DFT results

| Compound | System | Functional | Remark | Result |
|---|---|---|---|---|
| amorphous InGaZnO4 (cooled at 270 K/ps) | O atom (neighbours Ga at 1.78 Å (which has 4 O), Zn at 1.89 Å (4 O), Zn at 1.96 Å (6 O); 3.32 Å from the defect) at an O vacancy (charge +2; the missing O was bonded to 1 Ga and 2 Zn; nearest metals Ga at 2.0 Å, Ga at 3.0 Å, Zn at 3.0 Å, Zn at 3.0 Å and Ga at 3.1 Å), 1 eV broadening, energy scale calibrated to ZnO's measured peak | r2SCAN with a full core hole | not checked against measurements; a learned potential made the glass; includes a lasting rearrangement of the glass | O K-edge σ_abs at peak 1 of 3 0.80 Mb; O K-edge XAS peak cross-section (peak 2 of 3) 1.11 Mb; O K-edge XANES intensity at the top of peak 3 of 3 (as a cross section) 0.37 Mb |
| a-GaZnO (Ga:Zn = 5:1) | O atom (of a hydroxyl; neighbours Ga at 1.86 Å (which has 4 O), Ga at 2.04 Å (5 O); H at 1.007 Å; 1.01 Å from the defect) at interstitial H (charge +1; as a hydroxyl; nearest metals Ga at 2.3 Å, Ga at 2.5 Å, Zn at 2.6 Å, Ga at 2.6 Å and Zn at 3.1 Å), 1 eV broadening, energies calibrated against the measured ZnO peak | r2SCAN with a full core hole | not checked against measurements; a learned potential made the glass | O K-edge σ_abs at peak 1 of 4 1.09 Mb; O K-edge XAS peak cross-section (peak 2 of 4) 0.57 Mb; O K-edge XANES intensity at the top of peak 3 of 4 (as a cross section) 1.41 Mb; σ_peak (O K-edge, peak 4 of 4) 0.61 Mb |
| a-GaZnO (Ga:Zn = 2:1) | O atom (neighbours Ga at 1.81 Å (which has 4 O), Zn at 1.84 Å (4 O), Zn at 1.95 Å (4 O)), defect-free, melt-quenched sample 5, broadened by 1 eV, energy scale aligned to the experimental peak of ZnO | r2SCAN with half a core hole | not checked against measurements; a learned potential made the glass | O K-edge σ_abs at peak 1 of 3 1.30 Mb; O K-edge XAS peak cross-section (peak 2 of 3) 0.61 Mb; O K-edge XANES intensity at the top of peak 3 of 3 (as a cross section) 0.52 Mb |
| a-GaZnO (Ga:Zn = 1:5) | O atom (neighbours Ga at 1.85 Å (which has 4 O), Zn at 1.93 Å (4 O), Zn at 1.96 Å (4 O); 3.1 Å from the defect) at an O vacancy (charge 0; the missing O was bonded to 4 Zn; nearest metals Zn at 1.6 Å, Zn at 1.7 Å, Zn at 1.9 Å, Zn at 2.4 Å and Zn at 3.1 Å), 1 eV broadening, energies calibrated against the measured ZnO peak | r2SCAN with a full core hole | not checked against measurements; a learned potential made the glass | O K-edge σ_abs at peak 1 of 2 1.17 Mb; O K-edge XAS peak cross-section (peak 2 of 2) 0.43 Mb |
| non-crystalline In–Ga–Zn oxide with [In]:[Ga]:[Zn] = 1:4:1 | O atom (neighbours Ga at 1.96 Å (which has 5 O), Ga at 1.96 Å (5 O), In at 2.22 Å (5 O)), defect-free, melt-quenched sample 1, broadened by 1 eV, energy scale aligned to the experimental peak of ZnO | r2SCAN with half a core hole | not checked against measurements; a learned potential made the glass | O K-edge σ_abs at peak 1 of 2 1.16 Mb; O K-edge XAS peak cross-section (peak 2 of 2) 0.86 Mb |
| amorphous In-Ga-Zn oxide (In:Ga:Zn = 1:2:1) | O atom (neighbours Ga at 1.90 Å (which has 5 O), Ga at 1.92 Å (4 O), Zn at 2.08 Å (4 O), Zn at 2.31 Å (4 O)), defect-free, quenched sample 8, rearranged to a lower form, 1 eV broadening, energy scale calibrated to ZnO's measured peak | LAK with a full core hole on r2SCAN geometries | not checked against measurements; a learned potential made the glass | O K-edge σ_abs at peak 1 of 2 1.19 Mb; O K-edge XAS peak cross-section (peak 2 of 2) 1.10 Mb |
| non-crystalline In–Ga–Zn oxide with [In]:[Ga]:[Zn] = 10:1:1 | O atom (neighbours Ga at 1.94 Å (which has 5 O), In at 2.06 Å (5 O), In at 2.11 Å (6 O)), defect-free melt-quenched model 4, after rearrangement to a lower-energy configuration, 1 eV broadening, energies calibrated against the measured peak of ZnO | r2SCAN with a full core hole | not checked against measurements; a learned potential made the glass | O K-edge σ_abs at peak 1 of 2 1.01 Mb; O K-edge XAS peak cross-section (peak 2 of 2) 0.70 Mb |
| a-InGaO (In:Ga = 1:1) | O atom (neighbours Ga at 1.85 Å (which has 4 O), In at 2.10 Å (5 O), In at 2.18 Å (6 O); 3.98 Å from the defect) at an O vacancy (charge +2; the missing O was bonded to 3 Ga; nearest metals Ga at 2.0 Å, Ga at 2.2 Å, Ga at 2.3 Å, Ga at 3.2 Å and In at 3.5 Å), 1 eV broadening, energies calibrated against the measured ZnO peak | r2SCAN with half a core hole | not checked against measurements; a learned potential made the glass | O K-edge σ_abs at peak 1 of 5 0.85 Mb; O K-edge XAS peak cross-section (peak 2 of 5) 0.90 Mb; O K-edge XANES intensity at the top of peak 3 of 5 (as a cross section) 0.98 Mb; σ_peak (O K-edge, peak 4 of 5) 1.03 Mb; σ_peak (O K-edge, peak 5 of 5) 0.54 Mb |
| a-Ga2O3 | O atom (neighbours Ga at 1.90 Å (which has 4 O), Ga at 1.94 Å (4 O), Ga at 1.98 Å (5 O); 1.47 Å from the defect) at an O vacancy (charge +2; the missing O was bonded to 4 Ga; nearest metals Ga at 2.1 Å, Ga at 2.1 Å, Ga at 2.3 Å, Ga at 2.4 Å and Ga at 3.1 Å), 1 eV broadening, energies calibrated against the measured ZnO peak | LAK with a full core hole on r2SCAN geometries | not checked against measurements; a learned potential made the glass | O K-edge σ_abs at peak 1 of 3 1.44 Mb; O K-edge XAS peak cross-section (peak 2 of 3) 0.53 Mb; O K-edge XANES intensity at the top of peak 3 of 3 (as a cross section) 0.64 Mb |
| non-crystalline In–Ga–Zn oxide with [In]:[Ga]:[Zn] = 1:1:4 | O atom (neighbours Ga at 1.87 Å (which has 4 O), Ga at 1.91 Å (5 O), Zn at 2.02 Å (4 O)), defect-free, melt-quenched sample 6, broadened by 1 eV, energy scale aligned to the experimental peak of ZnO | LAK with a full core hole on r2SCAN geometries | not checked against measurements; a learned potential made the glass | O K-edge σ_abs at peak 1 of 2 1.17 Mb; O K-edge XAS peak cross-section (peak 2 of 2) 0.51 Mb |